DFT results

SevenNet-0+D3(BJ) (machine-learned potential) gives LaO2 (Immm, orthorhombic) a formation energy from the elements of -2.94 eV/atom.
r2SCAN gives CsRbC2O2 (Cmcm) (remark: doubtful: the cell and its end members may not have kept one structure) a CsCO–RbCO mixing energy (I4/mmm endmembers as reference) of 8.396 meV atom⁻¹.
SevenNet-0+D3(BJ) (machine-learned potential) gives S_{O} (site 1 of 2) in K2Zn3O4 (C2/c, monoclinic) (1 of 16 replaced) a substitution energy of 1.11 eV.
PET-OMat-S (machine-learned potential) predicts that Pt_{In} (6-fold site) in In3Se4 (R-3m, rhombohedral) (1 of 12 replaced) (remark: doubtful: it includes the strain energy of another functional's geometry) has a substitution energy of 0.25 eV.
r2SCAN predicts that neutral V_{Al} in CuAlF6 (R-3, rhombohedral) (32-atom simulation cell) has an average outward breathing displacement of the defect's nearest neighbours of 0.115 angstrom and a largest host-atom relaxation distance of 0.134 angstrom.
HSE06+D3(BJ) gives Hf3TiS7Se (Cm) a computed widest gap in the density of states around EF of 1.051 eV and a computed E_gap (HOMO-LUMO) of 1.051 eV.
PBEsol predicts that a neutral He interstitial in PdAg2GaF6 (P-1) (30-atom cell) (remark: doubtful: the average over energy may be far from the value at the Fermi level itself, and can even change the other way) has an electronic DOS in a window of about ±0.4 eV centered on the Fermi energy of 0.278 states/eV per atom.
HISS predicts that a (10-10) slab of WCo4Al (P-3m1, trigonal) (slab thickness = 4.0 Å) has an electronic DOS in a window of about ±0.2 eV centered on the Fermi energy of 0.275 states/eV per atom, a spin polarization around the Fermi energy of 27.35 % and a maximum site-projected spin moment of 2.183 μB.
r2SCAN gives a neutral V vacancy (site 2 of 4) in Hf3V8Mo (Cm) (36-atom cell) an electronic DOS in a window of about ±0.4 eV centered on the Fermi energy of 1.342 states/eV per atom.
PBEsol gives neutral In_{i} in Zr2Rh2In (P4/mbm, tetragonal) (30-atom simulation cell) an electronic DOS in a window of about ±0.4 eV centered on the Fermi energy of 0.640 states/eV per atom.
PBEsol gives neutral V_{Ag} (next to 12 Ag) in Ag7Cu (Cmmm, orthorhombic) (32-atom simulation cell) (remark: doubtful) an electronic DOS in a window of about ±0.4 eV centered on the Fermi energy of 0.254 states/eV per atom.
r²SCAN+SOC predicts that Ga_{Sn} in SnGe2Si5 (Amm2, orthorhombic) (1 of 4 replaced) (remark: doubtful: it includes the strain energy of another functional's geometry) has a substitution energy of -0.24 eV.